CdAu2GeTe4 (space group #121) was studied in PBEsol, where its B_0 equals 52 GPa.